DFT results

## KRu$_{2}$Ge$_{2}$ (#139)
r²SCAN results
net magnetic moment μ: 0.00 μB/atom

## Gd$_{4}$BiO$_{4}$Br (#59)
r²SCAN+rVV10 results
net magnetic moment μ: 0.00 μB/atom

## BaBeSi$_{2}$Te$_{6}$ (#1)
r²SCAN results
net magnetic moment μ: 0.00 μB/atom

## Li$_{2}$OsNbO$_{6}$ (#146)
HSE results
net magnetic moment μ: 0.00 μB/atom

## LiCaVO$_{4}$ (#1)
r²SCAN results
net magnetic moment μ: 0.00 μB/atom

## MgInPTe (#9)
HSEsol results
net magnetic moment μ: 0.00 μB/atom

## Ba$_{4}$LaSbSe$_{4}$ (#129)
GGA-PBE results
net magnetic moment μ: 0.00 μB/atom

## Fe3GaGe2 (P6/mmm)
r²SCAN results
net magnetic moment μ: 0.00 μB/atom